Task: estimate the r2SCAN meta-GGA result for Sr4Ni3C5 [C2/m].
Answer: mass per unit volume 4.59 g/cm³, energy relative to competing phases -26 meV/atom, E_coh per atom 5.12 eV per atom and density of states at the Fermi energy 0.21 per eV per atom

Q: What does r2SCAN+rVV10 give for InSb2Se3 [P-3m1, #164]?
A: The mass per unit volume is 5.99 g/cm³, the energy relative to competing phases is 26 meV/atom, the E_coh per atom is 3.11 eV per atom and the density of states at the Fermi energy is 0.01 per eV per atom.

Task: estimate the r2SCAN+rVV10 result for the (110) surface of Ag2CdSiS4 [Pmn21].
Answer: γ_surf 0.41 J/m2

Q: What does r2SCAN+rVV10 give for Ga2TeS2 [I41md]?
A: The net magnetic moment μ is 0.00 μ_B/atom.

Q: What does r2SCAN+U give for Li2FeSiO4 [Pmn21]?
A: The bulk modulus B0 is 98 GPa.

Task: estimate the r2SCAN meta-GGA result for Sr4RhSbO8 [Cmmm, #65] (no spin).
Answer: calculated lowest direct bandgap 0.85 eV

Task: estimate the r2SCAN meta-GGA result for Ca3LaCr2Ti2O12 [P1].
Answer: shear modulus of elasticity 107 GPa and Young's modulus E 271 GPa

Task: estimate the HSE06 hybrid DFT result for K2SrBe2F8 [R-3m, #166].
Answer: calculated lowest direct bandgap 9.77 eV

Q: What does r2SCAN meta-GGA give for Ba4Fe4O11 [P1, #1]?
A: The volume per atom is 13.8 Å^3/atom.

Q: What does r2SCAN+rVV10 give for FeNbTe3 [P21/m, #11]?
A: The bulk modulus B0 is 28 GPa.

Task: estimate the r2SCAN meta-GGA result for Ti8N5 [R-3m, #166].
Answer: net magnetic moment μ 0.00 μ_B/atom

Task: estimate the r2SCAN meta-GGA result for rock-salt BN.
Answer: net magnetic moment μ 0.00 μ_B/atom

Q: What does HSE06 hybrid DFT give for CaSbO2I [Cmcm]?
A: The calculated energy gap is 3.54 eV.

Q: What does r2SCAN meta-GGA give for the (103) surface of Ag3AsS4 [I-42m] (remark: perhaps lowered by a distortion)?
A: The γ_surf is 0.35 J/m2.

Q: What does r2SCAN meta-GGA give for TiCoNi2 [Amm2, #38]?
A: The bulk modulus B0 is 203 GPa.

Q: What does r2SCAN+rVV10 give for YAsS [P4/nmm, #129]?
A: The volume per atom is 20.4 Å^3/atom.

Task: estimate the the RPA on formation and cohesion (on r2SCAN's orbitals) result for CaGa2SnN4 [I-42m, #121] (remark: from white Sn).
Answer: RPA formation energy -0.43 eV per atom

Task: estimate the r2SCAN meta-GGA result for Li2Fe12P7 [P-6, #174] (remark: the magnetic order is undecided).
Answer: net magnetic moment μ 0.00 μ_B/atom

Task: estimate the r2SCAN+D4 result for BiScTe3 [R3m, #160].
Answer: enthalpy of formation -0.83 eV per atom

Task: estimate the r2SCAN+rVV10 result for Tl8S3I2 [C2/m, #12].
Answer: calculated energy gap 1.16 eV

Task: estimate the diffusion Monte Carlo on cohesion (with LDA's fixed nodes, against r2SCAN) result for Rb7O3F [Cmcm, #63].
Answer: DMC correction to the cohesive energy 0.06 eV per atom

Task: estimate the r2SCAN+U result for SrCaCu(PO4)2 [P-1, #2].
Answer: shear modulus of elasticity 37 GPa and Young's modulus E 96 GPa

Task: estimate the spin-polarised G0W0@HSE06 result for MnSiF6 [R-3, #148] (start: HSE06).
Answer: onset of empty d states above EC in HSE06-based G0W0 1.91 eV

Q: What does r2SCAN meta-GGA give for MnSn [P4/nmm, #129]?
A: The bulk modulus B0 is 56 GPa.